Computed values

## a-InGaZnO₄ at a low density of 5.53 g/cm³, Ga atom (bonded to 4 O at 1.82 to 1.89 Å), defect-free, quenched sample 5
r2SCAN with semicore states results
remark: such values missed their lab check; a learned potential made the glass
gallium-71 quadrupolar coupling C_Q: 15.8 MHz

## rhombohedral Sb₂Te₃ (No. 166), Cl_Te, on the 3a site with 6 Sb neighbours at a mean 3.17 Å, in the growth that favours it most, with chemical potentials relative to the elements of -1.46 eV for Cl and -0.22 eV for Te
r2SCAN+rVV10 with HSE06 band edges results
remark: an unsure finite-size correction; not checked against measurements
charge-state +1 formation energy (E_F at the VB maximum): 0.19 eV
charge-state -1 formation energy (E_F at the VB maximum): 1.14 eV
defect formation energy with E_F halfway between the VBM and CBM: 0.40 eV

## amorphous In-Ga-Zn oxide (In:Ga:Zn = 2:1:2), O atom (bonded to 3 In and 1 Zn; 3.08 Å from the defect) at interstitial H (charge -1; as H on metal; nearest metals In at 1.9 Å, In at 2.0 Å, Zn at 3.1 Å, Zn at 3.3 Å and Zn at 3.5 Å)
DFT (r2SCAN) results
remark: not checked against measurements; a learned potential made the glass; usually not the lowest form at this charge; includes a lasting rearrangement of the glass; without the cell's charged background, about 0.2 eV higher per unit of positive charge; with the core hole its sign may differ
initial-state O 1s core-level binding energy shift relative to the O average in the defect-free film: -0.04 eV
O 1s binding energy shift without final-state effects, relative to the same atom in the absence of the defect: -0.07 eV

## dissociative electron attachment to gas-phase Cu(NH₂) giving Cu⁻ + NH₂
B2GP-PLYP-D3(BJ)//ωB97X-D3(BJ) results
remark: not checked against measurements
thermochemical onset at 0 K: 1.48 eV